Calculated properties

Task: estimate the r²SCAN result for an O atom (bonded to 2 In and 1 Ga; 2.76 Å from the defect) at an O vacancy holding one H (charge -1; as H on metal; the missing O was bonded to 2 In, 1 Ga and 1 Zn; nearest metals In at 1.9 Å, Ga at 1.9 Å, Zn at 2.0 Å, In at 2.7 Å and Ga at 3.6 Å) in amorphous InGaZnO4 generated with a cooling rate of 270 K/ps (remark: not checked against measurements; a learned potential made the glass; it may ionize in a larger cell; metals trap two of the electrons, and in HSE06 such forms are almost never as stable as charge +1; without the cell's charged background, about 0.2 eV higher per unit of positive charge; with the core hole its sign may differ).
Answer: ΔEB(O 1s, initial state) with respect to the pristine-film O average 0.71 eV and O 1s binding energy shift in the initial-state approximation, relative to the same atom without the defect 0.25 eV

Task: estimate the r2SCAN+rVV10 result for one Ir atom on free-standing pristine monolayer 1H-WS2 (at the transition state for passing through).
Answer: E_def of the sheet 8.03 eV

Q: What does ωB97M-V//r2SCAN+rVV10 give for MeOH adsorbed on amorphous SiO2 with 4.1 OH per nm² (molecular adsorbate, areal density 0.69 nm⁻²) (remark: the same calculation in r2SCAN+rVV10 missed its lab check; one small patch, and a learned potential made the glass; the surface is metastable, as it has a lower form)?
A: The Ead (negative values indicate attraction to the surface) is -0.85 eV.

Q: What does HSE06 give for the complex formed by substitutional boron on the carbon site and substitutional boron on the carbon site in 4H-SiC (4H polytype, charge -1, spin 1/2, on the quasi-cubic site of C and the quasi-cubic site of C, about Cs symmetry, nucleus: Si with 3 C at 1.89 to 1.90 Å and 1 B at 1.92 Å, 1.92 Å from the atom with the most spin, mean of 2 alike) (remark: the isotropic part lacks core polarization)?
A: The ²⁹Si isotropic hf coupling (Axx + Ayy + Azz)/3 is 13.5 MHz and the silicon-29 dipolar hyperfine coupling constant (A∥ − A_iso)/2 is 0.43 MHz.

Q: What does B2GP-PLYP-D3(BJ)//ωB97X-D3(BJ) give for Cl atom loss from gaseous CoCl2(PH3) to form CoCl(PH3) (remark: not checked against measurements)?
A: The D_0 is 3.02 eV.

Task: estimate the transition-state theory on r2SCAN+rVV10 result for the reaction O-H* + Ru(cymene)(chd) → O-Ru(chd)(cymene·H)* (Ru(cymene)(chd) = (1,3-cyclohexadiene)(p-cymene)ruthenium) on OH-terminated amorphous HfO2 (6.7 OH nm⁻²) (lateral cell area 1.19 nm², under 10 Pa of gas) (remark: this method missed its lab check on sticking probabilities; a lower path may exist; one patch of a glass that a learned potential made; with estimated vibrations).
Answer: log10(ν / s⁻¹) of the reaction out of the adsorbed state at 250 °C 11.9 and log10 of the forward rate constant from the adsorbed state (s⁻¹) at 250 °C -2.2

Q: What does r²SCAN give for an O vacancy with added 2 H near the interface of amorphous Al2O3 on amorphous InGaZnO4 (1.6 Å into the amorphous InGaZnO4 from interface 2) (remark: one site in one model; includes a wider rearrangement of the stack; a lower structure may be missing; the passivant doesn't stay bonded at the defect; a nearby site is lower; a lower state of another sort isn't counted; an unsure charge correction; not checked against measurements)?
A: The binding energy (positive if bound) relative to 2 separate atoms of interstitial H 4.7 Å into the amorphous InGaZnO4, Fermi level at the VBM of amorphous InGaZnO4 is -1.61 eV, the binding energy relative to 2 separated H interstitials 4.7 Å deep in amorphous InGaZnO4 (positive for binding), with the Fermi level at the a-InGaZnO4 midgap is -1.61 eV and the EB (bound if positive) relative to 2 separate interstitial H atoms at 4.7 Å in a-InGaZnO4, for EF = E_CBM(a-InGaZnO4) is -1.61 eV.

Task: estimate the HSE06 (partly with r2SCAN force constants) + T-matrix and Boltzmann transport result for interstitial magnesium in Ge (q = +2, defect density 1×10²⁰ cm⁻³, without phonon-carrier scattering) (remark: the same calculation in r2SCAN missed its lab check on dopants that give free carriers).
Answer: average inverse phonon lifetime due to defects at 0.5 THz 0.0034 ns⁻¹, average inverse phonon lifetime due to defects at 1 THz 0.073 ns⁻¹, average inverse phonon lifetime due to defects at 1.5 THz 0.55 ns⁻¹, average inverse phonon lifetime due to defects at 2 THz 10 ns⁻¹, average inverse phonon lifetime due to defects at 3 THz 33 ns⁻¹ and average inverse phonon lifetime due to defects at 4 THz 47 ns⁻¹